Simulation summary

1. AlF3 on the Al/Co-terminated (110) surface of CoAl: detailed balance with unit sticking on RPBE//rev-vdW-DF2 (remark: the same calculation in rev-vdW-DF2 missed its lab check on binding energies) lg(k_des/s⁻¹) at T = 200 °C 4.6, lg(k_des/s⁻¹) at T = 300 °C 6.7, lg(k_des/s⁻¹) at T = 400 °C 8.1
2. F adatom on Ir(111): detailed balance with unit sticking on rev-vdW-DF2 (remark: this method missed its lab check on binding energies) lg(k_des/s⁻¹) at T = 200 °C -23.9, lg(k_des/s⁻¹) at T = 300 °C -17.3, lg(k_des/s⁻¹) at T = 400 °C -12.6
3. SiO on the Al/Sc-terminated (111) surface of Al3Sc: detailed balance with unit sticking on optB88-vdW//rev-vdW-DF2 (remark: the same calculation in rev-vdW-DF2 missed its lab check on binding energies) lg(k_des/s⁻¹) at T = 200 °C -11.0, lg(k_des/s⁻¹) at T = 300 °C -6.3, lg(k_des/s⁻¹) at T = 400 °C -3.0
4. SiH2I2 adsorbed on the (010) surface of NiSi with mixed Ni/Si termination (lattice parameters b < a < c): detailed balance with unit sticking on optB88-vdW//rev-vdW-DF2 (remark: the same calculation in rev-vdW-DF2 missed its lab check on binding energies; some starts fell apart, so it may be short-lived) lg(k_des/s⁻¹) at T = 200 °C 4.9, lg(k_des/s⁻¹) at T = 300 °C 7.0, lg(k_des/s⁻¹) at T = 400 °C 8.5